Relaxed structures from a DFT study of B on Si's site next to Hf on Si's site in Si3N4 (P63/m)

They can include metastable forms and reference structures, such as a clean host or a free molecule. Learned potentials proposed many of the starting structures, and made any amorphous part.

A periodic cell (BHfN96Si70, net moment 1 μB), relaxed in HSE06:
168
Lattice="0 -13.1593 0 11.3963 -6.5797 0 -3.7988 6.5797 11.6104" pbc="T T T"
Si 7.368 -10.532 0.635
N 8.621 -15.324 0.714
Si 5.372 -14.714 0.704
Si 10.027 -14.306 0.705
N 5.11 -13.013 0.668
N 1.366 -11.189 0.731
N 8.97 -11.198 0.695
Si -0.201 -10.458 0.73
N 0.024 -8.752 0.712
N 4.819 -8.764 0.726
Si 1.62 -8.088 0.732
N 1.413 -6.37 0.723
N 5.175 -4.628 0.736
Si 3.587 -3.933 0.728
N 1.01 -2.164 0.732
N 3.785 -2.223 0.726
Si 2.424 -1.158 0.73
N 7.587 -8.802 0.846
Si 9.182 -8.092 0.751
Si 6.197 -7.728 0.81
N 9.003 -6.368 0.751
N 6.449 -11.083 1.935
Si 5.079 -12.069 2.114
N 10.375 -17.492 2.17
Si 7.806 -15.817 2.169
N 6.223 -15.11 2.166
N 2.391 -13.36 2.181
N 9.993 -13.36 2.158
Si 2.179 -11.635 2.19
Si 9.805 -11.638 2.166
N 3.761 -10.964 2.193
Si 4.062 -9.255 2.2
N 2.474 -8.523 2.189
N 10.027 -8.515 2.2
Si 1.372 -5.418 2.17
Si 8.995 -5.363 2.172
Si 6.002 -5.083 2.198
N -0.002 -4.373 2.157
N 2.776 -4.408 2.177
N 7.589 -4.375 2.172
Si 0.213 -2.665 2.183
N 6.12 -6.805 2.277
N 8.614 -15.316 3.625
Si 5.389 -14.676 3.626
Si 10.022 -14.296 3.621
N 5.185 -12.948 3.627
N 1.336 -11.201 3.639
N 9.01 -11.192 3.621
Si -0.222 -10.454 3.64
Hf 7.157 -10.337 3.623
N 5.024 -8.822 3.624
N 0.015 -8.748 3.626
N 7.571 -8.335 3.626
Si 1.608 -8.08 3.622
Si 9.277 -7.923 3.633
B 6.174 -7.591 3.623
N 1.391 -6.362 3.618
N 9.164 -6.236 3.635
N 5.175 -4.563 3.621
Si 3.586 -3.897 3.618
N 1.018 -2.163 3.633
N 3.795 -2.183 3.629
Si 2.421 -1.144 3.637
Si 4.062 -9.255 5.049
N 6.122 -6.806 4.97
Si 6.003 -5.083 5.043
Si 5.078 -12.068 5.141
Si 2.178 -11.636 5.088
N 3.76 -10.964 5.07
N 2.474 -8.524 5.053
N -1.405 -6.779 5.082
Si 1.372 -5.418 5.067
Si 8.996 -5.363 5.1
Si -1.591 -5.056 5.077
N -0.002 -4.372 5.093
N 2.776 -4.408 5.058
N 7.589 -4.375 5.079
Si 0.214 -2.664 5.081
Si 7.805 -2.658 5.08
N 6.222 -1.951 5.087
N -1.369 -1.934 5.066
N 2.393 -0.201 5.094
N -1.02 2.246 5.11
N 6.449 -11.082 5.311
N 7.589 -8.8 6.409
Si 6.198 -7.729 6.438
N 8.619 -15.325 6.536
N 1.364 -11.195 6.55
N 8.97 -11.192 6.547
N 0.023 -8.752 6.535
N 4.821 -8.765 6.521
Si 1.619 -8.09 6.509
Si 9.183 -8.09 6.516
Si -1.37 -7.726 6.532
N 1.41 -6.372 6.51
N 9.005 -6.366 6.522
N 5.177 -4.628 6.504
Si 3.589 -3.934 6.503
N 1.011 -2.162 6.534
N 3.787 -2.224 6.535
Si 5.372 -1.554 6.549
Si 2.425 -1.158 6.548
N 5.111 -13.012 6.587
Si -0.202 -10.459 6.555
Si 7.367 -10.53 6.611
N 6.211 -6.803 7.923
Si 6.02 -5.076 7.948
N 2.781 -4.423 7.947
Si 5.163 -12.027 8.012
N 3.798 -10.973 7.987
Si 4.015 -9.259 7.969
N 2.434 -8.552 7.966
N -1.405 -6.786 7.99
Si 1.375 -5.433 7.962
Si -1.586 -5.063 7.994
N 0.002 -4.385 7.985
N 7.605 -4.39 7.973
Si 0.208 -2.67 7.982
Si 7.812 -2.675 7.986
N -1.385 -1.972 7.969
N 6.22 -1.986 7.998
N 2.391 -0.216 8.008
Si -2.415 1.153 7.982
Si 2.209 1.508 7.996
N -1.018 2.179 7.992
N 6.576 -11.013 8.055
N -0.001 -8.783 9.435
N 4.82 -8.753 9.419
N 7.602 -8.782 9.401
Si 1.59 -8.11 9.415
Si -1.379 -7.737 9.438
Si 6.223 -7.738 9.392
N 1.394 -6.39 9.403
N -2.417 -4.612 9.45
N 5.182 -4.627 9.397
Si 3.597 -3.929 9.382
N 1.013 -2.173 9.437
Si -2.206 -1.523 9.431
N -2.39 0.199 9.429
N 1.375 1.951 9.45
Si -0.207 2.662 9.444
N -2.788 4.41 9.442
Si 7.393 -10.497 9.471
N 3.798 -2.211 9.461
Si 5.386 -1.531 9.451
Si 2.419 -1.162 9.466
N 5.202 0.19 9.465
N 2.779 -4.438 10.802
Si 5.18 -12.008 10.903
N 3.804 -10.969 10.886
N 6.578 -10.98 10.911
Si 4.016 -9.253 10.874
N 2.426 -8.563 10.868
N -1.414 -6.79 10.889
N 6.201 -6.791 10.851
Si 1.365 -5.448 10.854
Si -1.587 -5.067 10.898
Si 6.013 -5.069 10.857
N 0.002 -4.392 10.889
N 7.599 -4.387 10.874
Si 0.215 -2.679 10.889
Si 7.804 -2.673 10.894
N -1.366 -1.968 10.882
N 6.209 -1.979 10.91
N 2.409 -0.224 10.933
Si -2.422 1.149 10.88
Si 2.217 1.504 10.902
N -1.018 2.16 10.886

A periodic cell (BHfN96Si70, charge -1), relaxed in HSE06:
168
Lattice="0 -13.1593 0 11.3963 -6.5797 0 -3.7988 6.5797 11.6104" pbc="T T T"
Si 7.368 -10.507 0.618
N 8.623 -15.319 0.713
Si 5.376 -14.706 0.704
Si 10.03 -14.3 0.708
N 5.117 -13.005 0.667
N 1.367 -11.185 0.732
N 8.969 -11.192 0.693
Si -0.203 -10.456 0.738
N 4.821 -8.751 0.726
N 7.591 -8.79 0.731
N 0.026 -8.748 0.722
Si 1.623 -8.085 0.735
Si 9.177 -8.097 0.747
N 1.416 -6.365 0.723
N 5.179 -4.616 0.732
Si 3.592 -3.927 0.727
N 1.015 -2.162 0.73
N 3.789 -2.216 0.724
Si 2.424 -1.155 0.73
Si 6.214 -7.723 0.805
N 9.007 -6.367 0.75
N 6.443 -11.046 1.911
Si 5.095 -12.047 2.108
N 10.373 -17.494 2.175
Si 7.808 -15.819 2.169
N 6.227 -15.102 2.165
N 2.389 -13.357 2.181
N 9.995 -13.354 2.159
Si 2.183 -11.631 2.19
Si 9.801 -11.627 2.169
N 3.761 -10.961 2.186
Si 4.072 -9.249 2.204
N 2.474 -8.522 2.19
N 10.021 -8.518 2.195
Si 1.373 -5.41 2.169
Si 8.993 -5.377 2.18
Si 6.005 -5.093 2.195
N 0 -4.368 2.154
N 2.781 -4.403 2.175
N 7.591 -4.373 2.17
Si 0.2 -2.654 2.183
N 6.135 -6.8 2.267
N 8.617 -15.312 3.624
Si 5.395 -14.659 3.625
Si 10.023 -14.29 3.621
N 5.202 -12.929 3.627
N 1.338 -11.197 3.638
N 9.009 -11.193 3.622
Si -0.223 -10.453 3.641
Hf 7.154 -10.298 3.623
N 5.015 -8.833 3.624
N 0.016 -8.744 3.629
N 7.573 -8.381 3.625
Si 1.611 -8.078 3.622
Si 9.193 -7.967 3.633
B 6.27 -7.605 3.624
N 1.393 -6.358 3.617
N 9.158 -6.254 3.636
N 5.181 -4.559 3.619
Si 3.596 -3.891 3.615
N 1.018 -2.163 3.632
N 3.8 -2.174 3.625
Si 2.417 -1.144 3.635
Si 4.072 -9.25 5.045
N 6.135 -6.801 4.979
Si 6.006 -5.093 5.044
Si 5.095 -12.046 5.145
Si 2.182 -11.632 5.087
N 3.759 -10.961 5.076
N 2.474 -8.523 5.054
N -1.402 -6.774 5.083
Si 1.372 -5.41 5.064
Si 8.994 -5.377 5.092
Si -1.595 -5.046 5.076
N 0 -4.367 5.095
N 2.781 -4.404 5.054
N 7.592 -4.373 5.079
Si 0.2 -2.653 5.081
Si 7.808 -2.66 5.079
N -1.375 -1.937 5.071
N 6.228 -1.942 5.085
N 2.39 -0.198 5.091
N -1.022 2.245 5.109
N 6.443 -11.045 5.335
Si 6.215 -7.723 6.442
N 8.623 -15.32 6.534
N 1.364 -11.19 6.548
N 4.822 -8.752 6.522
N 7.592 -8.788 6.521
N 0.023 -8.749 6.537
Si 1.621 -8.087 6.507
Si 9.179 -8.096 6.521
Si -1.368 -7.72 6.531
N 1.411 -6.368 6.507
N 9.012 -6.365 6.525
N 5.183 -4.615 6.505
Si 3.595 -3.927 6.498
N 1.015 -2.16 6.535
N 3.79 -2.216 6.525
Si 5.376 -1.546 6.546
Si 2.425 -1.154 6.544
N 5.117 -13.004 6.587
N 8.968 -11.188 6.551
Si -0.204 -10.457 6.551
Si 7.367 -10.505 6.628
N 6.206 -6.791 7.933
Si 6.022 -5.069 7.948
N 2.785 -4.422 7.939
Si 5.168 -12.021 8.015
N 3.801 -10.966 7.987
Si 4.022 -9.251 7.965
N 2.436 -8.548 7.966
N -1.402 -6.78 7.99
Si 1.377 -5.428 7.959
Si -1.585 -5.055 7.993
N 0.005 -4.38 7.987
N 7.608 -4.384 7.974
Si 0.212 -2.664 7.984
Si 7.816 -2.67 7.984
N -1.375 -1.965 7.978
N 6.227 -1.976 7.994
N 2.39 -0.208 8.002
Si -2.413 1.154 7.979
Si 2.212 1.516 7.992
N -1.016 2.184 7.992
N 6.579 -11.015 8.071
N 0.002 -8.777 9.435
N 7.604 -8.776 9.435
N 4.823 -8.746 9.419
Si 1.593 -8.105 9.414
Si -1.375 -7.731 9.438
Si 6.227 -7.73 9.396
N 1.394 -6.387 9.4
N 5.187 -4.614 9.398
Si 3.599 -3.92 9.373
N 1.02 -2.17 9.438
N 3.801 -2.203 9.426
Si -2.203 -1.52 9.434
Si 5.389 -1.527 9.447
N -2.387 0.204 9.43
N 1.378 1.963 9.445
Si -0.205 2.668 9.442
N -2.781 4.413 9.439
Si 7.394 -10.49 9.481
N -2.414 -4.605 9.453
Si 2.425 -1.155 9.462
N 5.199 0.194 9.466
N 2.784 -4.439 10.786
Si 5.18 -12.007 10.908
N 3.806 -10.963 10.884
N 6.579 -10.978 10.918
Si 4.02 -9.248 10.873
N 2.43 -8.556 10.867
N -1.411 -6.784 10.89
N 6.202 -6.783 10.855
Si 1.371 -5.442 10.851
Si -1.583 -5.059 10.899
Si 6.013 -5.06 10.86
N 0.006 -4.386 10.888
N 7.603 -4.382 10.872
Si 0.222 -2.67 10.894
Si 7.808 -2.666 10.892
N -1.361 -1.963 10.886
N 6.22 -1.97 10.901
N 2.403 -0.212 10.923
Si -2.42 1.154 10.88
Si 2.218 1.511 10.899
N -1.015 2.165 10.885

A periodic cell (BHfN96Si70, net moment 1 μB), relaxed in DD-r2SCAN (24.8% exact exchange):
168
Lattice="0 -13.1054 0 11.3496 -6.5527 0 -3.7832 6.5527 11.5686" pbc="T T T"
Si 7.34 -10.489 0.633
N 8.582 -15.262 0.711
Si 5.347 -14.651 0.701
Si 9.983 -14.249 0.703
N 5.087 -12.957 0.665
N 8.935 -11.151 0.692
N 1.361 -11.144 0.728
Si -0.199 -10.415 0.727
N 0.023 -8.715 0.71
N 4.797 -8.73 0.723
Si 1.611 -8.052 0.729
Si 9.141 -8.056 0.748
N 1.406 -6.341 0.721
N 8.965 -6.339 0.749
N 5.154 -4.608 0.732
Si 3.574 -3.916 0.725
N 1.004 -2.157 0.728
N 3.769 -2.213 0.723
Si 2.411 -1.155 0.727
N 7.555 -8.766 0.845
Si 6.169 -7.699 0.806
N 6.424 -11.04 1.927
N 9.951 -13.307 2.15
Si 5.058 -12.018 2.105
N -0.003 -4.355 2.149
N 10.334 -17.419 2.162
Si 7.77 -15.75 2.161
N 6.193 -15.047 2.158
N 2.379 -13.307 2.173
Si 2.169 -11.59 2.181
Si 9.765 -11.592 2.158
N 3.744 -10.919 2.184
Si 4.041 -9.217 2.191
N 2.46 -8.487 2.181
N 9.985 -8.477 2.191
Si 1.368 -5.393 2.162
Si 8.958 -5.338 2.163
Si 5.976 -5.062 2.189
N 2.766 -4.388 2.169
N 7.556 -4.355 2.164
Si 0.21 -2.655 2.174
N 6.094 -6.776 2.265
N 8.576 -15.254 3.612
Si 5.365 -14.612 3.613
Si 9.978 -14.239 3.608
N 5.161 -12.892 3.614
N 1.332 -11.156 3.625
N 8.976 -11.146 3.608
Si -0.22 -10.411 3.626
Hf 7.127 -10.298 3.609
N 4.999 -8.791 3.611
N 0.014 -8.711 3.613
N 7.546 -8.299 3.613
Si 1.6 -8.044 3.608
Si 9.249 -7.884 3.62
B 6.145 -7.554 3.61
N 1.385 -6.333 3.605
N 9.124 -6.207 3.622
N 5.155 -4.544 3.608
Si 3.573 -3.88 3.605
N 1.011 -2.157 3.619
N 3.778 -2.173 3.615
Si 2.407 -1.142 3.623
Si 4.041 -9.218 5.031
N 2.461 -8.488 5.035
N 6.095 -6.777 4.955
Si 1.367 -5.393 5.049
Si 5.978 -5.062 5.026
N 2.766 -4.388 5.04
N -1.364 -1.923 5.049
Si 5.058 -12.017 5.123
Si 2.168 -11.591 5.07
N 3.743 -10.92 5.053
N -1.4 -6.753 5.063
Si 8.959 -5.338 5.081
Si -1.585 -5.038 5.059
N -0.002 -4.354 5.074
N 7.557 -4.356 5.06
Si 0.211 -2.654 5.064
Si 7.769 -2.646 5.062
N 6.193 -1.941 5.069
N 2.38 -0.203 5.076
N -1.015 2.239 5.091
N 6.424 -11.039 5.293
N 7.556 -8.763 6.383
Si 6.169 -7.699 6.416
N 8.58 -15.262 6.512
N 1.359 -11.15 6.526
N 8.935 -11.145 6.523
Si -0.2 -10.416 6.531
N 0.021 -8.716 6.511
N 4.799 -8.731 6.498
Si 1.61 -8.054 6.486
Si 9.143 -8.054 6.493
Si -1.368 -7.696 6.508
N 1.404 -6.343 6.487
N 8.967 -6.337 6.498
N 5.157 -4.607 6.482
Si 3.576 -3.917 6.48
N 1.005 -2.155 6.511
N 3.77 -2.213 6.511
Si 5.347 -1.544 6.526
Si 2.412 -1.155 6.524
N 5.089 -12.956 6.564
Si 7.339 -10.486 6.586
Si 3.995 -9.221 7.94
N 2.421 -8.515 7.938
N 6.184 -6.777 7.895
Si 1.37 -5.408 7.934
Si 5.995 -5.057 7.919
N 2.771 -4.403 7.919
N 7.573 -4.371 7.944
N -1.383 -1.963 7.94
Si 5.143 -11.975 7.983
N 6.55 -10.966 8.025
N 3.781 -10.928 7.959
N -1.4 -6.759 7.961
Si -1.58 -5.044 7.965
N 0.001 -4.367 7.956
Si 0.203 -2.658 7.954
Si 7.776 -2.663 7.957
N 6.191 -1.976 7.969
N 2.38 -0.217 7.979
Si -2.404 1.151 7.954
Si 2.199 1.5 7.967
N -1.013 2.172 7.963
Si 3.583 -3.912 9.348
Si 7.364 -10.454 9.436
N -0.002 -8.746 9.401
N 4.797 -8.718 9.385
N 7.57 -8.746 9.368
Si 1.581 -8.074 9.381
Si -1.376 -7.707 9.404
Si 6.194 -7.708 9.359
N 1.388 -6.361 9.369
N -2.407 -4.593 9.415
N 5.162 -4.609 9.364
N 1.005 -2.165 9.403
N 3.781 -2.201 9.425
Si -2.199 -1.514 9.397
Si 5.362 -1.522 9.416
Si 2.407 -1.159 9.432
N -2.382 0.201 9.395
N 5.18 0.192 9.431
N 1.371 1.943 9.415
Si -0.205 2.652 9.41
N -2.78 4.391 9.407
N 3.787 -10.923 10.847
Si 3.996 -9.214 10.834
N 2.413 -8.527 10.828
N -1.409 -6.764 10.85
N 6.175 -6.764 10.812
Si 1.36 -5.423 10.814
Si 5.988 -5.05 10.818
N 0 -4.373 10.849
N 2.769 -4.417 10.764
N 7.567 -4.369 10.834
N -1.363 -1.958 10.843
Si -2.411 1.147 10.841
N -1.013 2.153 10.847
Si 5.159 -11.956 10.864
N 6.552 -10.933 10.871
Si -1.581 -5.048 10.858
Si 0.21 -2.667 10.85
Si 7.768 -2.661 10.854
N 6.18 -1.97 10.871
N 2.398 -0.225 10.894
Si 2.207 1.496 10.863

A periodic cell (BHfN96Si70, charge -1), relaxed in DD-r2SCAN (24.8% exact exchange):
168
Lattice="0 -13.1054 0 11.3496 -6.5527 0 -3.7832 6.5527 11.5686" pbc="T T T"
Si 7.337 -10.469 0.616
N 8.582 -15.261 0.711
Si 5.349 -14.647 0.702
Si 9.983 -14.247 0.706
N 5.092 -12.954 0.664
N 8.931 -11.15 0.69
N 1.359 -11.145 0.729
Si -0.204 -10.417 0.735
N 7.556 -8.758 0.73
N 0.021 -8.717 0.72
N 4.796 -8.722 0.724
Si 1.611 -8.054 0.732
Si 9.135 -8.065 0.744
N 1.406 -6.341 0.721
N 8.966 -6.342 0.748
N 5.156 -4.601 0.729
Si 3.576 -3.915 0.724
N 1.005 -2.159 0.727
N 3.769 -2.211 0.721
Si 2.408 -1.156 0.728
Si 6.183 -7.698 0.801
N 6.415 -11.006 1.903
Si 5.073 -12 2.1
N -0.004 -4.354 2.147
N 10.329 -17.425 2.167
Si 7.77 -15.756 2.161
N 6.195 -15.043 2.158
N 2.374 -13.309 2.173
N 9.951 -13.305 2.151
Si 2.17 -11.591 2.182
Si 9.758 -11.586 2.162
N 3.741 -10.922 2.177
Si 4.048 -9.216 2.196
N 2.458 -8.49 2.182
N 9.976 -8.485 2.187
Si 1.365 -5.39 2.162
Si 8.954 -5.356 2.173
Si 5.977 -5.075 2.187
N 2.767 -4.388 2.167
N 7.557 -4.358 2.163
Si 0.194 -2.648 2.175
N 6.107 -6.775 2.256
N 8.575 -15.254 3.611
Si 5.368 -14.6 3.612
Si 9.977 -14.237 3.608
N 5.176 -12.878 3.614
N 1.331 -11.156 3.625
N 8.972 -11.151 3.609
Si -0.224 -10.414 3.628
Hf 7.12 -10.258 3.61
N 4.986 -8.809 3.612
N 0.012 -8.712 3.616
N 7.544 -8.35 3.612
Si 1.6 -8.046 3.609
Si 9.156 -7.935 3.62
B 6.247 -7.575 3.611
N 1.384 -6.333 3.604
N 9.115 -6.229 3.623
N 5.158 -4.545 3.607
Si 3.579 -3.879 3.603
N 1.008 -2.16 3.619
N 3.781 -2.168 3.612
Si 2.401 -1.145 3.622
Si 4.047 -9.217 5.027
N 2.457 -8.491 5.036
N 6.108 -6.776 4.965
Si 1.365 -5.39 5.046
Si 5.979 -5.075 5.026
N 2.768 -4.389 5.036
Si 5.072 -11.999 5.128
Si 2.169 -11.592 5.069
N 3.739 -10.922 5.06
N -1.4 -6.752 5.065
Si 8.955 -5.356 5.074
Si -1.592 -5.032 5.058
N -0.004 -4.354 5.076
N 7.558 -4.358 5.061
Si 7.769 -2.651 5.06
Si 0.194 -2.646 5.063
N -1.373 -1.931 5.054
N 6.196 -1.937 5.067
N 2.374 -0.204 5.073
N -1.02 2.233 5.09
N 6.415 -11.005 5.318
Si 6.184 -7.698 6.42
N 8.581 -15.263 6.511
N 1.356 -11.149 6.524
N 8.931 -11.147 6.528
Si -0.205 -10.419 6.527
N 7.557 -8.756 6.496
N 0.019 -8.717 6.513
N 4.796 -8.722 6.499
Si 1.609 -8.056 6.484
Si 9.137 -8.064 6.497
Si -1.368 -7.694 6.508
N 1.402 -6.343 6.484
N 8.971 -6.34 6.501
N 5.159 -4.6 6.482
Si 3.578 -3.915 6.475
N 1.005 -2.158 6.512
N 3.77 -2.211 6.502
Si 5.348 -1.54 6.523
Si 2.409 -1.156 6.521
N 5.092 -12.952 6.564
Si 7.336 -10.467 6.604
Si 3.999 -9.217 7.936
N 2.42 -8.516 7.938
N 6.176 -6.769 7.905
Si 1.37 -5.408 7.931
Si 5.994 -5.054 7.92
N 2.772 -4.406 7.911
N 7.573 -4.37 7.945
N -1.375 -1.959 7.949
Si 5.145 -11.973 7.986
N 6.551 -10.972 8.042
N 3.781 -10.925 7.959
N -1.4 -6.758 7.961
Si -1.582 -5.041 7.965
N 0.001 -4.367 7.958
Si 0.205 -2.657 7.956
Si 7.777 -2.663 7.955
N 6.196 -1.971 7.965
N 2.376 -0.214 7.973
Si -2.406 1.148 7.951
Si 2.199 1.503 7.963
N -1.014 2.173 7.963
Si 3.583 -3.908 9.339
Si 7.363 -10.451 9.446
N -0.002 -8.745 9.401
N 4.797 -8.716 9.385
N 7.569 -8.744 9.4
Si 1.582 -8.073 9.38
Si -1.375 -7.705 9.404
Si 6.196 -7.705 9.362
N 1.384 -6.362 9.366
N -2.406 -4.591 9.419
N 5.164 -4.6 9.364
N 1.01 -2.167 9.404
N 3.781 -2.198 9.392
Si -2.199 -1.515 9.4
Si 5.362 -1.522 9.414
Si 2.409 -1.156 9.428
N -2.381 0.202 9.396
N 5.174 0.192 9.433
N 1.371 1.95 9.411
Si -0.206 2.653 9.408
N -2.775 4.389 9.405
N 2.771 -4.423 10.747
N 3.786 -10.922 10.846
Si 3.997 -9.214 10.834
N 2.413 -8.524 10.828
N 6.173 -6.761 10.816
Si 1.364 -5.421 10.812
Si 5.985 -5.045 10.821
N 0.002 -4.372 10.849
N 7.568 -4.368 10.833
N -1.362 -1.958 10.847
Si -2.412 1.147 10.841
N -1.013 2.154 10.846
Si 5.157 -11.959 10.869
N 6.55 -10.935 10.879
N -1.409 -6.763 10.851
Si -1.579 -5.045 10.86
Si 0.215 -2.663 10.855
Si 7.769 -2.659 10.852
N 6.189 -1.965 10.862
N 2.389 -0.217 10.883
Si 2.205 1.498 10.86

A periodic cell (BHfN96Si70, net moment 1 μB), relaxed in r2SCAN:
168
Lattice="0 -13.173 0 11.4081 -6.5865 0 -3.8027 6.5865 11.6245" pbc="T T T"
Si 7.378 -10.543 0.635
N 8.626 -15.34 0.714
Si 5.376 -14.725 0.705
Si 10.034 -14.322 0.706
N 5.118 -13.022 0.67
N 1.368 -11.202 0.732
N 8.98 -11.21 0.695
Si -0.2 -10.47 0.732
N 0.023 -8.761 0.713
N 4.821 -8.772 0.727
Si 1.619 -8.094 0.733
N 1.413 -6.374 0.724
N 5.18 -4.633 0.736
Si 3.592 -3.936 0.729
N 1.008 -2.167 0.733
N 3.789 -2.224 0.727
Si 2.423 -1.161 0.731
N 7.595 -8.809 0.83
Si 9.192 -8.097 0.751
Si 6.201 -7.738 0.807
N 9.012 -6.372 0.752
N 6.457 -11.088 1.936
Si 5.088 -12.075 2.117
N 10.387 -17.511 2.173
Si 7.81 -15.831 2.172
N 6.226 -15.125 2.169
N 2.391 -13.376 2.184
N 10.002 -13.376 2.161
Si 9.815 -11.652 2.169
Si 2.181 -11.65 2.192
N 3.764 -10.975 2.193
Si 4.062 -9.263 2.203
N 2.472 -8.531 2.191
N 10.033 -8.523 2.203
Si 1.374 -5.42 2.173
Si 9.005 -5.369 2.176
Si 6.009 -5.088 2.2
N -0.003 -4.377 2.159
N 2.78 -4.411 2.179
N 7.596 -4.378 2.175
Si 0.207 -2.667 2.186
N 6.129 -6.812 2.276
N 8.62 -15.331 3.629
Si 5.393 -14.686 3.631
Si 10.029 -14.312 3.625
N 5.193 -12.957 3.632
N 1.339 -11.213 3.643
N 9.02 -11.206 3.626
Si -0.22 -10.466 3.644
Hf 7.169 -10.347 3.627
N 0.014 -8.757 3.63
N 5.02 -8.834 3.628
N 7.576 -8.355 3.63
Si 1.608 -8.086 3.626
Si 9.27 -7.936 3.637
B 6.192 -7.605 3.628
N 1.392 -6.366 3.623
N 9.165 -6.245 3.64
N 5.182 -4.569 3.625
Si 3.592 -3.9 3.622
N 1.016 -2.167 3.637
N 3.798 -2.184 3.633
Si 2.419 -1.148 3.641
N 6.13 -6.813 4.979
Si 6.01 -5.089 5.049
Si 5.088 -12.075 5.146
Si 2.18 -11.651 5.094
N 3.763 -10.976 5.078
Si 4.062 -9.264 5.054
N 2.472 -8.532 5.06
N -1.408 -6.788 5.088
Si 1.374 -5.421 5.073
Si 9.006 -5.369 5.104
Si -1.594 -5.064 5.083
N -0.003 -4.376 5.098
N 2.78 -4.411 5.064
N 7.597 -4.379 5.084
Si 0.208 -2.666 5.087
Si 7.81 -2.659 5.086
N 6.226 -1.952 5.093
N -1.375 -1.935 5.072
N 2.392 -0.204 5.1
N -1.021 2.247 5.115
N 6.457 -11.087 5.32
N 7.597 -8.807 6.433
Si 6.202 -7.738 6.449
N 8.624 -15.34 6.544
N 0.021 -8.762 6.543
N 4.823 -8.773 6.529
Si 1.618 -8.096 6.517
Si 9.193 -8.095 6.524
Si -1.375 -7.736 6.54
N 1.411 -6.376 6.518
N 9.014 -6.37 6.53
N 5.183 -4.633 6.512
Si 3.594 -3.937 6.511
N 1.009 -2.166 6.542
N 3.79 -2.224 6.543
N 5.119 -13.021 6.594
N 1.365 -11.208 6.557
N 8.98 -11.204 6.555
Si -0.202 -10.471 6.561
Si 7.378 -10.54 6.62
Si 5.376 -1.551 6.557
Si 2.423 -1.161 6.555
N 6.214 -6.81 7.935
Si 5.17 -12.036 8.022
N 3.801 -10.983 7.996
Si 4.016 -9.267 7.978
N 2.434 -8.559 7.976
N -1.407 -6.794 7.999
Si 1.377 -5.436 7.972
Si -1.588 -5.071 8.004
Si 6.026 -5.083 7.958
N 0.001 -4.389 7.995
N 2.785 -4.426 7.957
N 7.612 -4.393 7.982
Si 0.205 -2.673 7.992
Si 7.816 -2.676 7.996
N -1.388 -1.972 7.979
N 6.224 -1.986 8.007
N 2.392 -0.218 8.016
Si -2.416 1.157 7.992
Si 2.21 1.508 8.004
N -1.018 2.183 8.002
N 6.584 -11.024 8.065
N -0.002 -8.791 9.446
N 4.822 -8.762 9.43
N 7.609 -8.79 9.414
Si 1.59 -8.115 9.426
Si -1.383 -7.747 9.45
Si 6.226 -7.747 9.405
N 1.395 -6.394 9.415
N 5.188 -4.632 9.409
Si 3.602 -3.933 9.393
N 1.011 -2.176 9.448
Si -2.21 -1.521 9.442
N -2.393 0.202 9.44
Si 7.403 -10.509 9.483
N -2.419 -4.617 9.461
N 3.801 -2.212 9.47
Si 5.39 -1.529 9.462
Si 2.419 -1.164 9.476
N 5.206 0.193 9.476
N 1.377 1.953 9.46
Si -0.206 2.666 9.455
N -2.793 4.414 9.453
N 2.783 -4.441 10.814
Si 5.186 -12.017 10.916
N 3.807 -10.979 10.9
N 6.586 -10.99 10.925
Si 4.016 -9.261 10.887
N 2.425 -8.57 10.881
N -1.417 -6.799 10.903
N 6.206 -6.799 10.864
Si 1.367 -5.451 10.867
Si -1.589 -5.074 10.911
Si 6.019 -5.076 10.87
N 0.001 -4.396 10.902
N 7.606 -4.391 10.887
Si 0.211 -2.68 10.903
Si 7.809 -2.675 10.907
N -1.37 -1.967 10.895
N 6.214 -1.979 10.923
N 2.408 -0.224 10.944
Si -2.423 1.153 10.893
Si 2.219 1.505 10.914
N -1.018 2.164 10.899
